Q: What does HSE06 hybrid DFT give for Cd₅Zn₂Hf₄ (P2/m, no. 10)?
A: The formation energy from the elements is -0.01 eV/atom.

Task: estimate the MACE-MPA-0 (machine-learned potential) result for AlFe₄VSi₂ (R3m, no. 160) (R3m-type order, 25% pairs of dissimilar atoms).
Answer: formation energy from the elements -0.44 eV/atom

Q: What does DFT-LDA give for Ir₃PdCa₂Ge₂P₂ (C2, no. 5) (remark: doubtful: it includes the strain energy of another functional's geometry)?
A: The formation energy from the elements is -0.80 eV/atom.

In experiments on FeAg2GeSe4 (phase not stated), the formation enthalpy is -228.7 kJ/mol (298 K, first of two phase regions, EMF of galvanic cells).
Q: What does DFT (PBEsol) give for FeAg₂GeSe₄ (Pmn2₁, no. 31) (remark: not the ground state)?
A: The formation energy from the elements is -0.12 eV/atom.